DFT results

Q: What does DD-PBE0 on HSE06 geometries give for an Al-on-Hf substitution next to an interstitial H atom in m-HfO₂ (charge -1, spin 1/2, about C1 symmetry, nucleus: Hf with 7 O at 2.06 to 2.28 Å, 3.27 Å from the atom with the most spin) (remark: hardly checked against measurements for such a metal; this charge is never the stable one; the orbital term is left out, and may be large; the isotropic part lacks core polarization)?
A: The isotropic component of the ¹⁷⁷Hf hyperfine tensor is -8.80 MHz and the b(¹⁷⁷Hf) in A∥ = a + 2b is 2.76 MHz.